First-principles data

CoAl, (100) film, about 8 Å thick (on the ordered crystal's own axes), with Si for the outermost Al by LDA -> magnetic moment per atom 0.26 μ_B/atom
FeB-type TiSi by PBE -> total density of states (TDOS) at E_F 0.255 states/eV per atom
VCrBr6, freestanding sheet by HSE06 (remark: doubtful: the cells may be in different spin or electronic states, so their differences needn't come from the stated change) -> EA 6.11 eV
RbWN2F [P4/mmm] by LDA -> bulk modulus 186 GPa
cubic Ge5C3 [P-43m] by PET-OMat-S (machine-learned potential) -> cell volume per atom 14.7 Å³/atom
CGeSi14 [P-4m2], neutral Si vacancy (site 3 of 4), 32-atom cell, from the pure elements by PBE (remark: doubtful: it includes the strain energy of another functional's geometry) -> E_f 2.92 eV
monoclinic Sb2S3 [C2/m] by HSE06@PBE -> calculated bandgap 1.41 eV [measured: Sb2S3 (orthorhombic, Pnma): band gap 1.7 eV (300 K)]
tetragonal PbF4 [I4/mmm], freestanding sheet, 3 layers by PBE+D3(BJ) -> EA 8.47 eV